## Y2Au3Si (Pmm2)
DFT-r2SCAN results
DOS(EF): 0.40 per eV per atom

## Dy3Ga5 (Pnma, #62)
DFT-r2SCAN results
plasma energy: 2.33 eV
Fermi-surface rms average of vF: 3.08 ×10⁵ m/s
resistivity–mean free path product (ρλ): 30.9 ×10⁻¹⁶ Ω m²
lowest Drude plasma frequency: 2.10 eV
largest principal plasma frequency: 2.60 eV
resistivity–mean free path product along the best axis: 25.5 ×10⁻¹⁶ Ω m²